Calculated properties

2,2,6,6-tetramethyl-3,5-heptanedione (enol) adsorbed on amorphous SiO2 with 4.1 Si-CH3 per nm², coverage 0.34 per nm², intact
functional: r2SCAN+rVV10
remark: one small patch, and a learned potential made the glass; at best metastable, as a reacted form is lower in r2SCAN+rVV10
surface distortion energy: 0.03 eV
molecular deformation energy on adsorption: 0.04 eV
adsorbate-surface interaction energy relative to the deformed fragments: -0.78 eV
non-local dispersion part of the adsorption energy: -0.60 eV